## Mn6Fe7 (space group P-1), (110) surface
r²SCAN results
surface energy: 2.31 J/m2